Computed values

Compound & Symmetry & Case & Functional & Computed minimum direct band gap [eV] \\
\hline
ordered Hf0.5Zr0.5SSe & No. 8 & free-standing 2D crystal, thickness 1 layer & HSE06@PBE & 1.664 \\
3R-moly disulfide & No. 160 & free-standing 2D crystal, thickness 1 layer & non-SCC DFTB+LJ (tight binding) & 1.984 \\
ordered In0.75Ga0.25N & No. 8 & (0 1 0)-oriented surface, 6.9 Å thin film & HSEsol & 1.634 \\
Si3GeSn2 & No. 44 & (1 0 0)-oriented surface, d_slab = 4.1 Å, hydrogen termination & DFT-PBEsol & 1.213 \\